DFT results

SrAlSiN3 [P21]; r²SCAN+rVV10; bulk modulus 174 GPa
δ-TaON; r²SCAN; bulk modulus 221 GPa
Zr5In4Al [P4/mmm]; r²SCAN+rVV10; bulk modulus 105 GPa
LuCu4Al7O16 [P2/m]; r²SCAN+U; bulk modulus 188 GPa
NaHgAsO4 [Cmcm]; r²SCAN; bulk modulus 68 GPa
BaPdGa2Ge [I4mm]; r²SCAN; bulk modulus 68 GPa
HfIrCu [Imma]; r²SCAN; bulk modulus 215 GPa
Li2V2Si2O9 [Pbcn]; r²SCAN+U; bulk modulus 107 GPa